| compound | system | functional | remark | log10 of the fractional coverage of physisorbed or chemisorbed intact molecules in equilibrium with the gas at 250 °C, not counting reactions |
|---|---|---|---|---|
| amorphous SiO2 with 4.1 OH per nm² | TiI4 adsorbed, 1.45 nm² cell, gas at 10 Pa | transition-state theory on ωB97M-V//r²SCAN+rVV10 | not checked against measurements; one patch of a glass that a learned potential made; the slab has a lower form | -6.4 |